Calculated properties

Al2S3 in R-3c by PET-MAD-S 1.6 (machine-learned potential) -> G_Hill 57.23 GPa, modulus of elasticity (Hill average) 145.9 GPa, stiffness matrix element C11 192.0 GPa, stiffness matrix element C12 73.74 GPa, stiffness matrix element C13 61.87 GPa, stiffness matrix element C33 191.0 GPa
Fe2ZrSr3O9 in P-3m1, neutral Fe vacancy, supercell of 45 atoms by PBEsol+DMFT -> largest screened d-shell local moment in the paramagnetic phase 3.118 Bohr magnetons, largest instantaneous d-shell magnetic moment 3.356 Bohr magnetons
BiSnSbTe4, neutral Te on the Sb site in a sheet, supercell of 28 atoms by r²SCAN (remark: doubtful) -> electron work function 4.79 eV
Co5Si3 in P6_3/mcm, neutral Co vacancy (15-fold site), supercell of 32 atoms by PBEsol -> mean radial displacement of the defect's first coordination shell (positive outward) -0.003 Å, largest atomic shift in the host crystal 0.235 Å
IrTiO4 in I4_1md by PBEsol -> stiffness matrix element C44 102.4 GPa, largest normal-mode wavenumber at the simulation cell's Brillouin-zone center 741.4 1/cm, Poisson's ratio (Hill) 0.351, polycrystalline longitudinal elastic wave velocity v_l 6.835 km/s, transverse acoustic velocity v_T in polycrystalline form 3.276 km/s, Debye temperature (elastic) 500.7 K
Al2InP3 in Cc, (010) facet, d_slab = 5.9 Å by HSE06 -> electron affinity (EA) 4.57 eV
X1-Lu2SiO5, Ga substitutional on Si, substituted fraction x = 1/4 by WC (remark: doubtful: it includes the strain energy of another functional's geometry) -> substitution energy E_sub 5.24 eV
Au4Mg4Ba3 in Immm, neutral B in an interstitial position, supercell of 33 atoms by HSEsol -> density of states within about 0.4 eV of the Fermi energy 0.477 states/eV per atom
La3Ga2Ge4 in C2/m, (001) surface, 8.5 Å film by r2SCAN+SOC -> electron work function 3.93 eV
Al2Ti in P6_3/mmc, neutral Al vacancy (site 2 of 2), supercell of 36 atoms by r²SCAN -> density of states within about 0.4 eV of the Fermi energy 0.589 states/eV per atom
Al5P2As3 in C2, (100) facet, d_slab = 17.7 Å by BEEF-vdW -> electron affinity (EA) 4.64 eV
Hf3ZrRu4 in Pmmm, neutral Zr-on-Ru antisite (next to 4 Hf and 4 Zr), 32-atom cell by OFR2 -> density of states within about 0.4 eV of the Fermi energy 0.433 states/eV per atom